First-principles data

With vdW-DF, we obtain for Au$_{5}$AgSb (P4/mmm, tetragonal) a K$_{0}$ of 95 GPa.